## rhombohedral Al4N3P (space group R3m)
GGA-PBEsol results
bulk elastic modulus: 146 GPa

## BeAg2SnTe4 (space group P1)
MACE-MPA-0 (machine-learned potential) results
bulk elastic modulus: 39 GPa

## rhombohedral molybdenum(IV) sulfide (space group R-3m), using the NbS2 cell parameters
rVV10 results
bulk elastic modulus: 28 GPa
measured: unstrained MoS2 (P63/mmc): bulk modulus = 53.4 GPa

## tetragonal MnK2Br4 (space group I4/mmm), using the Rb2MnBr4 cell parameters
MACE-MPA-0 (machine-learned potential) results
bulk elastic modulus: 12 GPa

## TaAg5 (space group C2/m)
r²SCAN results
bulk elastic modulus: 126 GPa

## hexagonal GaTlHf4N2 (space group P-6m2)
PET-OMat-S (machine-learned potential) results
bulk elastic modulus: 144 GPa

## rhombohedral PdAg6 (space group R-3)
LDA results
bulk elastic modulus: 149 GPa

## monoclinic PbRuLaSi (space group P21/m)
HSE results
bulk elastic modulus: 101 GPa

## tetragonal Bi4Sc5S (space group I4/mmm)
GGA-PBEsol results
bulk elastic modulus: 67 GPa

## tetragonal Ru2LaSrGe2 (space group P4mm)
HSE results
bulk elastic modulus: 51 GPa

## Ru5Pt4Mn (space group P4/mmm)
GGA-PBEsol results
remark: not the ground state; doubtful
bulk elastic modulus: 319 GPa

## CsRbMgFeH6 (space group P3m1)
r²SCAN results
bulk elastic modulus: 23 GPa

## hexagonal dihafnium silicide (space group P-62m)
HSE results
bulk elastic modulus: 146 GPa

## hexagonal Laves phase Mn2Co3Ge (space group P63/mmc)
PET-OMat-S (machine-learned potential) results
bulk elastic modulus: 135 GPa

## WNbSi3C5 (space group P3m1)
PET-OMat-S (machine-learned potential) results
bulk elastic modulus: 195 GPa

## monoclinic Rh3Co8 (space group C2/m)
SevenNet-0 (machine-learned potential) results
bulk elastic modulus: 204 GPa